First-principles data

Task: estimate the PBE result for rhombohedral Ga$_5$P$_2$As$_3$ (space group R3m).
Answer: mean atomic volume 23 Å3/atom

Task: estimate the r2SCAN result for a neutral sulfur-on-tungsten antisite ($\mathrm{S_{W}}$) (next to 6 S) in hexagonal WSSe (space group P-6m2) (24-atom cell, μ$_i$ = μ$_i$(pure element)) (remark: doubtful: it includes the strain energy of another functional's geometry).
Answer: formation enthalpy 5.8 eV

Q: What does PBE+D3(BJ) give for a substitutional lead impurity at the indium site ($\mathrm{Pb_{In}}$) (site 6 of 6) in monoclinic In$_6$P$_5$Sb (space group Pm) (on 1 of 12 sublattice sites) (remark: doubtful: it includes the strain energy of another functional's geometry)?
A: The substitution energy is 1.3 eV.

Q: What does r2SCAN give for Mo3IrO8 (space group P2/m)?
A: The mean nearest-neighbour (NN) distance of molybdenum for a coordination number of 6 is 2.017 Å.